## SrMgCuF8 (strontium magnesium copper fluoride) in Cm
r2SCAN0 results
photon energy at which the absorption coefficient reaches 10 μm⁻¹: 2.926 eV
reflectance R at λ = 589 nm: 13.50 %
index of refraction n for 589 nm light: 2.162
absorption index k at 589 nm: 0.000
index of refraction n for 193 nm light: 1.098
absorption index k at 193 nm: 1.017

## Ti2AlC (titanium aluminum carbide) in R3m, Ti-site vanadium (site 1 of 2), substituted fraction x = 1/14
r²SCAN results
cell parameter a: 3.038 angstrom
c: 20.57 angstrom
mean distance between the dopant and its 3 nearest neighbours: 2.018 angstrom
ΔV_atom/V_atom: -1.172 %

## TiCuSb (titanium copper antimonide) in I4/mmm, (001) surface, 6.7 Å thick film
WC results
remark: doubtful: it includes the strain energy of another functional's geometry
surface formation energy: 0.9 J/m2

## CrTa2Se4Te2 in P3m1
DFT-LDA results
remark: not the ground state; doubtful
average DOS within approximately ±0.4 eV of the Fermi level: 0.650 states/eV per atom

## Zn6Mg2S5Se3 in P3m1, Zn-site Ga (Ga_{Zn}) (site 3 of 6), substituted fraction x = 1/18
vdW-DF-cx results
remark: doubtful: the moment doesn't fit the electron count, so bands are partly filled on this k-mesh
net spin magnetisation per cell: 0.875 Bohr magnetons
highest spin magnetic moment among all atomic sites: 0.240 Bohr magnetons

## HfTa5N6 (hafnium tantalum nitride) in P-3m1, neutral N vacancy defect (Vac_{N}) (site 1 of 3), 48-site supercell, all Δμ = 0 relative to the elemental phases
GGA-PBEsol results
E_f: 3.5 eV

## Rb3KAg2P2 (rubidium potassium silver phosphide) in Pm, Ag-site Hg (Hg_{Ag}), substituted fraction x = 1/8
r2SCAN+rVV10 results
substitution energy E_sub: 0.8 eV

## Y2RhAl8 intermetallic in P4/mmm, Al-site Zn (Zn_{Al}) (site 3 of 3), 3.12% Zn-doped
r²SCAN results
average DOS within approximately ±0.4 eV of the Fermi level: 0.276 states/eV per atom

## CoPdNi2 intermetallic in I-4m2, neutral Ni antisite on the Co site (Ni_{Co}), 32-atom simulation cell
r²SCAN results
average DOS within approximately ±0.4 eV of the Fermi level: 1.053 states/eV per atom
spin polarization near E_F: -73.12 %
net spin magnetisation per cell: 29.51 Bohr magnetons
highest spin magnetic moment among all atomic sites: 2.114 Bohr magnetons

## Y2NiGe6 (yttrium nickel germanide) in Pm, Y-site La (La_{Y}) (10-fold site), substituted fraction x = 1/8
GGA-PBEsol results
average DOS within approximately ±0.4 eV of the Fermi level: 0.286 states/eV per atom

## β-Al2TiO5 in Cmcm, Mn substituting for Ti, 1 in 6
r²SCAN results
net spin magnetisation per cell: 3 Bohr magnetons
highest spin magnetic moment among all atomic sites: 2.559 Bohr magnetons

## MoOBr4 in I4, O-site Cl (Cl_{O}), substituted fraction x = 1/5
r²SCAN results
remark: doubtful: it includes the strain energy of another functional's geometry
substitution energy E_sub: 2.0 eV